Si3Ge (P-4m2) doped with boron to 2.5×10²⁰ cm⁻³ (2.08% of the germanium sites), ordered alloy, periodic dopants in charge state q = 0, undoped lattice parameters from r2SCAN, w/o SOC; TASK on r2SCAN geometries (remark: the same calculation in HSE06 missed its lab check); optical effective mass along c (undoped host with as many holes in rigid bands) 0.284 m_e; optical effective mass perpendicular to c (undoped host with as many holes in rigid bands) 0.287 m_e
hexagonal GaN (P63mc) in which Te substitutes for 1.39% of the N (dopant concentration 6.1×10²⁰ cm⁻³), neutral dopants arranged periodically, fixed undoped r2SCAN cell, without spin-orbit interaction; DFT-r2SCAN (remark: the same calculation in HSE06 missed its lab check); optical effective mass along c (undoped host with as many electrons in rigid bands) 0.343 m_e; optical effective mass perpendicular to c (undoped host with as many electrons in rigid bands) 0.386 m_e
InGaZnO4 (R3m) doped with tungsten to 7.7×10²⁰ atoms/cm³ (6.25% of the indium sites), crystal with Ga and Zn in separate layers, periodic array of neutral dopants, at the undoped r2SCAN lattice, site symmetry 3m, no spin-orbit coupling; DFT-r2SCAN (remark: the same calculation in HSE06 missed its lab check; dopant states pin the Fermi level, so the carrier count is an estimate); optical effective mass along c (undoped host with as many electrons in rigid bands) 0.341 m_e; optical effective mass perpendicular to c (undoped host with as many electrons in rigid bands) 0.342 m_e
InGaZnO4 (R3m) with Zr on 25% of the In sites (3.1×10²¹ cm⁻³), crystal with Ga and Zn in separate layers, periodic array of neutral dopants, at the undoped r2SCAN lattice, no spin-orbit coupling; TASK on r2SCAN geometries (remark: the same calculation in HSE06 missed its lab check); optical effective mass along c (undoped host with as many electrons in rigid bands) 1.07 m_e; optical effective mass perpendicular to c (undoped host with as many electrons in rigid bands) 0.549 m_e
4H-SiC (space group P6₃mc) in which Ga replaces 2.78% of the Si atoms (1.3×10²¹ cm⁻³), neutral dopants periodically arranged on hexagonal sites (4 C neighbors, symmetry 3m), undoped lattice constants from r2SCAN, SOC omitted; HSE06 on r2SCAN geometries (remark: this method missed its lab check; another form is close in energy, and other methods may prefer it); optical effective mass along c (undoped host with as many holes in rigid bands) 0.937 m_e; optical effective mass perpendicular to c (undoped host with as many holes in rigid bands) 1.08 m_e
Ta-doped SnO2 (P42/mnm, 2.08% of Sn sites substituted, 5.7×10²⁰ cm⁻³), neutral dopants arranged periodically, fixed undoped r2SCAN cell, without spin-orbit interaction; DFT-r2SCAN (remark: the same calculation in HSE06 missed its lab check); optical effective mass along c (undoped host with as many electrons in rigid bands) 0.303 m_e; optical effective mass perpendicular to c (undoped host with as many electrons in rigid bands) 0.369 m_e
Si3Ge (P-4m2) doped with antimony to 7.5×10²⁰ cm⁻³ (6.25% of the germanium sites), ordered alloy, periodic dopants in charge state q = 0, undoped lattice parameters from r2SCAN, w/o SOC; HSE06 on r2SCAN geometries (remark: this method missed its lab check); optical effective mass along c (undoped host with as many electrons in rigid bands) 0.414 m_e; optical effective mass perpendicular to c (undoped host with as many electrons in rigid bands) 0.443 m_e
InGaZnO4 (R3m) with Al on 4% of the Zn sites (4.9×10²⁰ cm⁻³), crystal with Ga and Zn in separate layers, periodic array of neutral dopants, at the undoped r2SCAN lattice, no spin-orbit coupling; DFT-r2SCAN (remark: the same calculation in HSE06 missed its lab check); optical effective mass along c (undoped host with as many electrons in rigid bands) 0.355 m_e; optical effective mass perpendicular to c (undoped host with as many electrons in rigid bands) 0.354 m_e